DFT results

| compound | space group | system | method | remark | result |
|---|---|---|---|---|---|
| Si | - | nearest-neighbor Te_Si–V_Si pair, charge +1, spin 1/2, about Cs symmetry, nucleus: Si with 4 Si at 2.36 Å, 3.81 Å from the atom with the most spin | DD-PBE0 on HSE06 geometries | - | spin density integrated over the atom's Voronoi cell 0.036 electrons |
| 4H-SiC | P6₃mc | nearest-neighbor Cᵢ–Nᵢ pair, 4H polytype, charge 0, spin 1/2, about C1 symmetry, nucleus: Si with 4 C at 1.85 to 1.91 Å, 2.44 Å from the atom with the most spin, mean of 2 alike | PBEsol on HSE06 geometries | this charge is never the stable one | spin density integrated over the atom's Voronoi cell 0.033 electrons |
| α-quartz SiO₂ | - | nearest-neighbor As_Si–F_O pair, charge +1, spin 1/2, about C1 symmetry, nucleus: O with 2 Si at 1.64 Å, 2.59 Å from the atom with the most spin | r2SCAN on HSE06 geometries | this charge is never the stable one | spin density integrated over the atom's Voronoi cell 0.120 electrons |
| monoclinic HfO₂ | - | nearest-neighbor N_O–Hᵢ pair, charge -1, spin 1/2, on the O site with 3 Hf at a mean 2.08 Å, about C1 symmetry, nucleus: Hf with 7 O at 2.05 to 2.26 Å, 5.71 Å from the atom with the most spin | HSE06 hybrid DFT | this charge is never the stable one | spin density integrated over the atom's Voronoi cell 0.011 electrons; site-projected net spin of s character (PAW sphere) 0.001 electrons; d contribution to the site's PAW-sphere spin magnetisation 0.010 electrons |
| β-Si3N4 | P63/m | Fe on Si's site, charge +1, spin 5/2, about Cs symmetry, nucleus: Si with 4 N at 1.72 to 1.74 Å, 3.1 Å from the atom with the most spin, mean of 2 alike | DD-PBE0 on HSE06 geometries | a state with opposed spins is lower; not HSE06's ground state | spin density integrated over the atom's Voronoi cell 0.014 electrons |